BaRu2Ga2C [No. 123] was studied in DFT (r2SCAN), where its maximum ρλ over the transport axes equals 26.2 ×10⁻¹⁶ Ω m². NiIrS4 [No. 14] was studied in DFT (r2SCAN), where its maximum ρλ over the transport axes equals 394 ×10⁻¹⁶ Ω m². YTi2Pt9 [No. 123] was studied in DFT (r2SCAN), where its maximum ρλ over the transport axes equals 33.7 ×10⁻¹⁶ Ω m². Within DFT (r2SCAN), Mn4NiPt5 [No. 47] is found to have a maximum ρλ over the transport axes of 32.8 ×10⁻¹⁶ Ω m².